DFT results

- two-atom system of uncharged Sb and Os in free space, lowest electronic state found, head-on collision, by centre-of-mass energy: scalar-relativistic Hartree-Fock (remark: not checked against measurements; lacks spin-orbit coupling, which matters here) distance of closest approach (at 3 eV) 2.053 Å, distance of closest approach (at 10 eV) 1.815 Å, distance of closest approach (at 30 eV) 1.568 Å, distance of closest approach (at 100 eV) 1.271 Å, distance of closest approach (at 300 eV) 1.008 Å
- an isolated pair of neutral O and F atoms, lowest electronic state found, head-on collision, by centre-of-mass energy: scalar-relativistic LDA (remark: not checked against measurements) distance of closest approach (at 3000 eV) 0.1464 Å